DFT results

EuKGeS4 (P21, no. 4) by HSEsol (remark: the highest polar mode's) → TO phonon frequency at Γ 430 cm^-1
Mg3Al2Si3O12 (Ia-3d) by RPBE (remark: the highest polar mode's) → TO phonon frequency at Γ 911 cm^-1